At the r2SCAN level, W3VCN [Imm2] shows a V/N of 11.8 Å^3/atom.